- MoSe2, 2D sheet: DFT-LDA ionization potential 5.57 eV
- tetragonal ThGeTe (I4/mmm): SevenNet-0 (machine-learned potential) atomic volume 27.5 Å³/atom